Calculated properties

crystal & space group & system & theory & result \\
\hline
Ru2NiB2 & P4/mbm & Pt substituting for Ni, 1 in 8 & optB88-vdW & density of states within about 0.4 eV of the Fermi level 0.660 states/eV per atom \\
WRh2Co & Ama2, #40 & neutral antisite Co on the W sublattice (Co(W)), 32-atom host supercell & rMS-RPBEl & density of states within about 0.4 eV of the Fermi level 0.626 states/eV per atom; spin polarisation near the Fermi level -6.72 %; largest spin moment on one atom 2.152 μB \\
TaRuRhGa & I-4m2 & Ge substituting for Ga, 1 in 8 & BEEF-vdW & density of states within about 0.4 eV of the Fermi level 0.345 states/eV per atom \\
Pt5ZnAs & P4/mmm & neutral Zn-on-As antisite, 28-atom cell & r²SCAN+D3(BJ)+SOC & density of states within about 0.4 eV of the Fermi level 0.594 states/eV per atom \\
Cu2ZnAsS4 & I-42m, #121 & Cl-for-S substitution (Cl(S)), 1/16 substitution & DFT (LDA) & density of states within about 0.4 eV of the Fermi level 0.297 states/eV per atom \\
Nb3Ru & Pm-3n, #223 & neutral interstitial C (C(i)), 32-atom host supercell & hybrid DFT (HSE06) & density of states within about 0.4 eV of the Fermi level 0.516 states/eV per atom \\
auricupride (AuCu3) & - & Lu-for-Au substitution (Lu(Au)), 1/8 substitution & AM05 & density of states within about 0.4 eV of the Fermi level 0.309 states/eV per atom \\
SrLaY2Co & P4/mmm, #123 & neutral missing Sr atom (v(Sr)), 30-atom host supercell & hybrid DFT (HSE06) & density of states within about 0.4 eV of the Fermi level 0.893 states/eV per atom \\